Calculated properties

Zr2Ga(332) surface (I4/mcm, #140) / r2SCAN / E_vac − E_F 3.97 eV
NiTa3S6 (P6322) / r2SCAN / maximum atomic magnetic moment μ_max 1.19 Bohr magnetons / saturation magnetisation μ_0M_s 0.00 T / abs((N_↑ − N_↓)/(N_↑ + N_↓)) at E_F 0.00 % / energy of the lowest non-ferromagnetic order relative to the ferromagnetic state -14 meV per magnetic atom
HgTeO3 (P-1, #2) / HSE06, with r2SCAN's spin-orbit correction / calculated absorber band gap in the cell 3.52 eV
zinc-blende AlAs (F-43m) / r2SCAN / shear modulus G 45 GPa / Young modulus 113 GPa; vs measured: shear modulus 44 GPa, Young's modulus 116 GPa